Compound	Space group	Theory	Remark	E_mix (ref. CaTlI3 and MgTlI3, both P21/m) [meV per atom]
CaI6MgTl2	Pm	LDA (VWN)	doubtful: it includes the strain energy of another functional's geometry	5.084